First-principles data

MACE-MPA-0 (machine-learned potential) predicts that orthorhombic Ca$_{3}$Nb$_{3}$Ir$_{6}$AlZn$_{2}$ in F222, #22 has a VRH shear modulus G of 31.90 GPa, a VRH Young's modulus of 86.87 GPa, a maximum zone-centre phonon frequency ω$_{max}$ of the modelled cell of 276.3 cm⁻¹, an energy of mixing ΔE$_{mix}$ (reference states: CaNbIr$_{2}$Al and CaNbIr$_{2}$Zn, both in space group I-4m2) of -2.315 meV atom⁻¹, a Voigt-Reuss-Hill Poisson ratio ν$_{VRH}$ of 0.362 and a polycrystalline longitudinal sound velocity of 3.889 km/s.

EAM (force field) predicts that hexagonal Ti$_{3}$Co$_{2}$Al$_{3}$ in P-62m, #189 (remark: doubtful: it relaxed to a cell whose proportions differ from the given one's by over 8%) has a VRH shear modulus G of 28.40 GPa, a VRH Young's modulus of 76.62 GPa, a C$_{11}$ of 108.4 GPa, a C$_{12}$ of 68.93 GPa, a C$_{13}$ of 68.28 GPa and a C$_{33}$ of 138.8 GPa.

DFT-HSE06 gives Sr2SbBr in I41/amd a VRH shear modulus G of 16.02 GPa, a VRH Young's modulus of 39.41 GPa, a C$_{11}$ of 71.19 GPa, a C$_{12}$ of 15.31 GPa, a C$_{13}$ of 10.84 GPa and a C$_{33}$ of 26.83 GPa.

DFT-r2SCAN gives cubic RhCo$_{3}$ in Pm-3m, #221 (remark: doubtful) a VRH shear modulus G of 99.81 GPa, a VRH Young's modulus of 258.8 GPa, a C$_{11}$ of 289.9 GPa, a C$_{12}$ of 173.2 GPa, a C$_{44}$ of 143.0 GPa and a Voigt-Reuss-Hill Poisson ratio ν$_{VRH}$ of 0.297.

EAM (force field) predicts that rhombohedral Mo$_{3}$Co$_{3}$Al$_{2}$ in R32, #155 has a VRH shear modulus G of 50.20 GPa, a VRH Young's modulus of 134.4 GPa, a C$_{11}$ of 218.3 GPa, a C$_{12}$ of 110.6 GPa, a C$_{13}$ of 106.3 GPa and a C$_{33}$ of 177.9 GPa.

PET-OMAD-S (machine-learned potential) predicts that tetragonal Ba$_{4}$Mg$_{4}$Pb$_{3}$Ge in I4mm, #107 has a VRH shear modulus G of 17.71 GPa, a VRH Young's modulus of 43.75 GPa, a maximum zone-centre phonon frequency ω$_{max}$ of the modelled cell of 237.8 cm⁻¹, an energy of mixing ΔE$_{mix}$ (reference states: BaMgPb and BaMgGe, both in space group P4/nmm) of 10.63 meV atom⁻¹, a Voigt-Reuss-Hill Poisson ratio ν$_{VRH}$ of 0.235 and a polycrystalline longitudinal sound velocity of 2.961 km/s.

MACE-MPA-0 (machine-learned potential) predicts that rhombohedral Ba$_{2}$CuZn in R3m, #160 has a VRH shear modulus G of 7.03 GPa, a VRH Young's modulus of 17.79 GPa, a C$_{11}$ of 28.85 GPa, a C$_{12}$ of 7.67 GPa, a C$_{13}$ of 5.83 GPa and a C$_{33}$ of 19.70 GPa.

SevenNet-0 (machine-learned potential) predicts that triclinic ordered Sn$_{0.25}$Ge$_{0.25}$Si$_{0.5}$O$_{2}$ in P1, #1 has a VRH shear modulus G of 18.68 GPa, a VRH Young's modulus of 43.45 GPa, a maximum zone-centre phonon frequency ω$_{max}$ of the modelled cell of 1103 cm⁻¹, an energy of mixing ΔE$_{mix}$ (reference states: GeSiO$_{4}$ and SnSiO$_{4}$, both in space group Pc) of -3.042 meV atom⁻¹, a Voigt-Reuss-Hill Poisson ratio ν$_{VRH}$ of 0.163 and a polycrystalline longitudinal sound velocity of 3.922 km/s.